{"compound": "Si(100)-(2×1) with H-Si-Si-H dimers versus OH-terminated amorphous SiO2 (4.1 groups/nm²)", "system": "initial uptake of bis(2,4-dimethylpentadienyl)ruthenium with no inhibitor, 10 Pa precursor partial pressure", "method": "transition-state theory on optB88-vdW//r2SCAN+rVV10 (no better than guessing on published processes)", "remark": "r2SCAN+rVV10 missed its lab check on sticking probabilities; first steps on ideal surfaces, not a film's selectivity; one patch of a glass that a learned potential made; the limits are for a further step that takes 1 s or no time; the slab has a lower form; this approach missed its lab check on selectivity; uptake on H-terminated Si may be too low; uptake on SiO2 is rough", "lower limit on log10 of the uptake rate on H-terminated Si normalized to that on SiO2 at 150 °C": -14.1, "log₁₀ of the H-terminated Si to SiO2 uptake-rate ratio at 150 °C (upper limit)": -8.1}